intermetallic Mg₂PdAgAu₄ in No. 123
functional: DFT (r2SCAN)
real part of the dielectric function at 633 nm: -11
imaginary permittivity ε″ at 633 nm: 8.5

intermetallic CaYAu₆ in No. 12
functional: DFT (r2SCAN)
real part of the dielectric function at 633 nm: -12
imaginary permittivity ε″ at 633 nm: 7.3

TiCuGaSi in P4/nmm
functional: DFT (r2SCAN)
real part of the dielectric function at 633 nm: 4.3
imaginary permittivity ε″ at 633 nm: 16

Y2GeS in I41/amd
functional: DFT (r2SCAN)
real part of the dielectric function at 633 nm: 4.2
imaginary permittivity ε″ at 633 nm: 10

Sc4Ni2Ru in R-3m
functional: DFT (r2SCAN)
real part of the dielectric function at 633 nm: 0.16
imaginary permittivity ε″ at 633 nm: 9.3

praseodymium tetraboride in No. 127
functional: DFT (r2SCAN)
real part of the dielectric function at 633 nm: 1.2
imaginary permittivity ε″ at 633 nm: 8.2

intermetallic BaMgAgAl in No. 160
functional: DFT (r2SCAN)
real part of the dielectric function at 633 nm: -6.1
imaginary permittivity ε″ at 633 nm: 9.3

La₂RuGe (lanthanum ruthenium germanide) in No. 11
functional: DFT (r2SCAN)
real part of the dielectric function at 633 nm: 0.20
imaginary permittivity ε″ at 633 nm: 18

AuP₂ (gold phosphide) in No. 65
functional: DFT (r2SCAN)
real part of the dielectric function at 633 nm: -1.4
imaginary permittivity ε″ at 633 nm: 10

AlGe (aluminum germanide) in No. 8
functional: DFT (r2SCAN)
real part of the dielectric function at 633 nm: 11
imaginary permittivity ε″ at 633 nm: 11

Ti₆BSe₂ in No. 189
functional: DFT (r2SCAN)
real part of the dielectric function at 633 nm: 0.09
imaginary permittivity ε″ at 633 nm: 26

intermetallic Y₂InGa₃ in No. 69
functional: DFT (r2SCAN)
real part of the dielectric function at 633 nm: 5.0
imaginary permittivity ε″ at 633 nm: 18

intermetallic Hf₃RhPd₂Al₃ in No. 189
functional: DFT (r2SCAN)
real part of the dielectric function at 633 nm: -1.1
imaginary permittivity ε″ at 633 nm: 17

intermetallic YPd₂Zn in No. 59
functional: DFT (r2SCAN)
real part of the dielectric function at 633 nm: -4.2
imaginary permittivity ε″ at 633 nm: 9.9

CaPtN (calcium platinum nitride) in No. 131
functional: DFT (r2SCAN)
real part of the dielectric function at 633 nm: -0.40
imaginary permittivity ε″ at 633 nm: 4.0

Mg2Si in P4/nmm
functional: DFT (r2SCAN)
real part of the dielectric function at 633 nm: 29
imaginary permittivity ε″ at 633 nm: 19